Formula & Symmetry & System & Method & Remark & Result & measured \\
\hline
K1 Rb1 S4 Sb2 & C2 & - & PET-OMat-S+D3(BJ) (machine-learned potential) & - & bulk modulus 19 GPa & - \\
SrBaF$_2$ & R-3m, #166 & +3% biaxial strain in the (0001) plane & PBEsol & - & density of states within about 0.2 eV of the Fermi level 0.265 states/eV per atom; mean Fermi velocity 2.620 10⁵ m/s; energy relative to the unstrained cell 10.15 meV/atom; mean in-plane stress, positive in tension 1.900 GPa & - \\
Sn2PbSiO8 & Imm2 & - & evGW0@r2SCAN & - & calculated smallest direct gap 2.030 eV & - \\
Hf2SnSTeSe4 & P1 & - & HSE06+D3(BJ) & - & calculated band gap 0.00 eV & - \\
Mn2CdZnO4 & I-42m & on the lattice of Mg2CdZnO4 & r2SCAN & - & lowest optical phonon at the zone centre (negative if imaginary) 73.76 cm⁻¹ & - \\
TiMo5 & Cmmm & - & r2SCAN & - & lowest optical phonon at the zone centre (negative if imaginary) 190.6 cm⁻¹ & - \\
InSb$_3$STe$_5$ & Pm, #6 & - & MACE-MPA-0+D3(BJ) (machine-learned potential) & - & bulk modulus 30 GPa & - \\
Ta$_3$Sb$_2$ & R-3m, #166 & on the lattice of Sc3Sb2 & r2SCAN & without LO-TO splitting & top optical phonon 163 cm⁻¹ & - \\
ZnBaOSe & P3m1, #156 & - & r2SCAN & without LO-TO splitting & top optical phonon 530 cm⁻¹ & - \\
AlBAs2 & P-4m2 & - & rMGGAC & - & calculated band gap 1.37 eV & - \\
FeTi$_3$ & Immm, #71 & - & LDA & - & energy of formation -0.25 eV per atom & - \\
ZrRb$_2$Cl$_2$I$_4$ & C2/m, #12 & +1.5% biaxial strain in the (001) plane & DD-r2SCANH+SOC & - & calculated smallest direct gap 4.130 eV & - \\
Ba$_2$YTaO$_6$ (barium yttrium tantalate) & C2/m, #12 & - & PBEsol & - & static permittivity 38.3 & Ba2YTaO6 (Fm-3m): static permittivity = 37.3 (ceramic, microwave frequency) \\
TaNaO$_2$ & P6$_3$/mmc, #194 & - & PBEsol & - & static permittivity 10.5 & - \\
Ba2SiSe5 & Cm & - & SevenNet-l3i5 (machine-learned potential) & - & energy of formation -1.24 eV per atom & - \\
BiYMn$_2$O$_6$ & R3, #146 & on the lattice of Mg2YBiO6 & r2SCAN+rVV10 & - & net moment 0.80 μB per atom & - \\
LuScB2O6 & R-3 & -0.5% uniaxial strain along [0001] & HSE06 & - & calculated smallest direct gap 6.597 eV; energy relative to the unstrained cell 0.120 meV/atom; uniaxial stress, positive in tension -0.710 GPa & - \\
SnSrK$_2$Te$_4$ & I-42m, #121 & -0.75% uniaxial strain along [100] & PBEsol & without LO-TO splitting & top optical phonon 175 cm⁻¹ & - \\
SnSi$_3$ & Pmmn, #59 & -2.25% biaxial strain in the (010) plane & GW (G0W0@r2SCAN) & doubtful & calculated band gap 0.62 eV & - \\
KTlInTaSe4 & I222 & - & HSE06 & doubtful: it includes the strain energy of another functional's geometry & energy of mixing from KTl2TaSe4 and KIn2TaSe4 in the I-42m structure -0.824 meV/atom & - \\
HfSnK$_2$Se$_4$ & P2/m, #10 & +1.12% shear strain between [100] and [010] & HSE06 & - & calculated band gap 0.61 eV & - \\
RuNbVTa & Imma, #74 & - & AM05 & - & density of states within about 0.4 eV of the Fermi level 0.670 states/eV per atom & - \\
AuLi$_2$NaI$_4$ & I-42m, #121 & - & WC & - & energy of formation -1.12 eV per atom & - \\
Mg$_2$SiSe$_4$ & I-42m, #121 & - & r2SCAN & doubtful & hole mass (harmonic mean over directions) 0.978 m_e & - \\
AlIn3N4 & P-43m & - & mBEEF & - & calculated band gap 0.86 eV & - \\
Ag$_3$TeSe$_3$Br & R3m, #160 & - & PBEsol & - & mean electron mass 0.16 electron masses & - \\
LiPdSc$_2$ & Immm, #71 & - & r2SCAN & - & volume 18.4 Å³ per atom & - \\
VWIrNi & Pmmm & - & HSE12 & without LO-TO splitting & top optical phonon 281 cm⁻¹ & - \\
Al$_3$Co$_2$Mn & P4/mmm, #123 & - & r2SCAN+SOC & - & density of states within about 0.2 eV of the Fermi level 0.406 states/eV per atom; largest spin moment on one atom 2.485 μB; largest orbital moment on one atom, in size 0.020 μB & - \\
SnCu$_2$Ti & P4/mmm, #123 & on the lattice of TiCu2Ge & r2SCAN & - & resistivity at 300 K 18.2 μΩ cm & - \\
CsRb2BiF6 & R3 & - & HSE06 & without LO-TO splitting & top optical phonon 424 cm⁻¹ & - \\
Al$_5$Nb$_3$ & Cmmm, #65 & - & BEEF-vdW & doubtful: it includes the strain energy of another functional's geometry & energy of formation -0.32 eV per atom & - \\